- bare (100)-oriented silicon surface with asymmetric dimers in a primitive (2×2) pattern, surface Si atom (bonded to 3 Si, and to In of the adsorbate; 0.2 Å below the adsorbate-free surface's top heavy atom; one of 2 alike) beside intact adsorbed InCl3, coverage = 0.85/nm2: PBEsol ΔSCF on r²SCAN+rVV10 geometries (remark: its lab check passed, but had no case like this; partly dissociated, with a bond stretched by over 18%; at best metastable, as a reacted form is lower) Si 2p3/2 core ionization energy (relative to the vacuum level of the surface with no adsorbate, calibrated using one experimental peak) 104.26 eV, XPS chemical shift of Si 2p3/2 from the substrate component -0.08 eV
- a-SiO2 with OH coverage of 4.1 nm⁻², Si atom (in C4H12NSi; bonded to 2 H and N, and to O of the surface) of the adsorbed product of the step O-H* + SiH2(NHtBu)2 → O-SiH2(NHtBu)* + tBuNH2, coverage = 0.69/nm2: r²SCAN ΔSCF on r²SCAN+rVV10 geometries (remark: its lab check passed, but had no case like this; one small patch, and a learned potential made the glass; the surface is metastable, as it has a lower form; the product may have lower forms) Si 2p3/2 core ionization energy (relative to the vacuum level of the surface with no adsorbate, calibrated using one experimental peak) 107.46 eV, XPS chemical shift of Si 2p3/2 from the substrate component -1.40 eV, initial-state contribution to the Si 2p3/2 core-level shift relative to the substrate peak -1.37 eV, final-state term of ΔE_B(Si 2p3/2) relative to the substrate peak -0.03 eV
- pristine (010) facet of Pnma NiSi (smallest lattice constant b), surface Si atom (bonded to 4 Ni and Si, and to Al of the adsorbate; 0.2 Å above the adsorbate-free surface's top heavy atom) beside reacted AlMe2(OiPr) (split into C4H10AlO (on Ni and Si) and CH3 (on Si)), coverage = 0.44/nm2: RPBE ΔSCF on r²SCAN+rVV10 geometries (remark: its lab check passed, but had no case like this; the thin slab distorts; the surface is metastable, as it has a lower form; other products may be lower) Si 2p3/2 binding energy (referenced to the Fermi level, calibrated to one measured line) 98.84 eV, XPS chemical shift of Si 2p3/2 from the substrate component -0.84 eV